{"compound": "adsorbed N2 on TMS-capped α-cristobalite SiO2(101), 2.4 O-TMS/nm² and 2.4 OH/nm²", "system": "undissociated, 0.61 molecules/nm²", "method": "r2SCAN+rVV10", "remark": "one of several forms of this termination", "shortest hydrogen bond (O-H···N, from the surface's H to the acceptor) [Å]": 2.21, "largest change in N-N bond length on adsorption [Å]": 0.000}